compound  case  theory  energy relative to the P3m1 phase [meV atom⁻¹]
wurtzite silicon carbide  wurtzite-type initial configuration  non-SCC DFTB (tight binding)  11.50